Calculated properties

TaIr, (101) film, about 11 Å thick ({210} on the underlying cubic axes), with Pd for the outermost Ir / hybrid DFT (HSE06) / density of states within about 0.2 eV of the Fermi level: 0.541 states/eV per atom